Calculated properties

| Compound | Space group | System | Theory | Calculated energy band gap [eV] |
|---|---|---|---|---|
| Cu₂HgPbS₄ | I4̄2m | at 2 GPa | r²SCAN+SOC | 0.00 |
| PtZn₃ | P6̄m2 | - | rSCAN | 0.00 |
| F₆KLi₅ | C2/m | - | HSE06 | 9.66 |
| ZrTiHf2O8 | Immm | - | HSE06 | 4.19 |